non-crystalline SiO2, one HF molecule, bottleneck of one cell, ring = 10 Si + 10 O, d(bottleneck center–nearest atom) = 2.34 Å in the unperturbed host, guest–host d_min = 1.68 Å for H···O | PBE0-D3(BJ) on r²SCAN+rVV10 geometries (remark: not checked against measurements; a learned potential made the glass) | percolation barrier for permeation through the glass, measured from the free gas 0.12 eV | diffusion barrier (highest point on the lowest-barrier path through the glass, relative to the lowest-energy site) 0.51 eV